Calculated properties

crystal	symmetry	functional	remark	result
Cmcm Hf3AlN(001) on P63/mmc Ti2AlN(0001)	-	r2SCAN+rVV10	-	interfacial work of separation 3.89 J m-2; minimum distance across the interface d_min 2.67 Å; work function of Hf3AlN minus that of Ti2AlN -0.836 eV
P21/c SrNb2O6(101) with a P63/mmc InGaO3(0001) overlayer	-	r2SCAN+rVV10 with HSE06 band edges	-	valence band offset E_v(InGaO3) − E_v(SrNb2O6) 0.206 eV; conduction band offset E_c(InGaO3) − E_c(SrNb2O6) -1.01 eV
Ni5Mn	Cmmm, #65	r2SCAN	-	ΔH_f -0.13 eV per atom
TiAl(101) on BaF2(111) (fluorite structure)	-	r2SCAN+rVV10 with HSE06 band edges	-	Schottky barrier Φ_n 2.50 eV
Pt(001) on In2O3(0001) (corundum structure)	-	r2SCAN+rVV10	-	interface distance d_int 1.20 Å
P63/mmc AuSn(10-10)/I-42d AgInSe2(101)	-	r2SCAN+rVV10	-	minimum distance across the interface d_min 2.66 Å; interface dipole (ID) -0.542 eV
P63/mmc TaS2(0001)/R-3m NaHF2(01-12)	-	r2SCAN+rVV10 with HSE06 band edges	this method failed a lab check: a barrier's change between two metals on one substrate	Schottky barrier Φ_n 5.62 eV; Schottky barrier Φ_p 3.79 eV
I41/amd Mo2N(100)/Im-3m Mo(111), lattice match 2	-	r2SCAN+rVV10	-	interfacial work of separation 3.95 J m-2; minimum distance across the interface d_min 2.04 Å; work function of Mo2N minus that of Mo 0.0284 eV
P42/mnm CoF2(100) on Pnma CaSnO3(001)	-	r2SCAN+rVV10	-	interfacial work of separation 2.19 J m-2; minimum distance across the interface d_min 1.90 Å; interface dipole (ID) 1.59 eV
P6/mmm BaAg5(0001)/P3121 AlAsO4(0001)	-	r2SCAN+rVV10	this method failed a lab check: work of separation	interfacial work of separation 1.36 J m-2
Cd(10-10) contact to ML SnS2	-	r2SCAN+rVV10	-	vacuum level (VL) shift due to the added sheet 0.956 eV
Pnma PtGe(001) on Fm-3m Ac(100)	-	r2SCAN+rVV10	-	interfacial work of separation 2.84 J m-2; minimum distance across the interface d_min 2.97 Å; work function of PtGe minus that of Ac 2.12 eV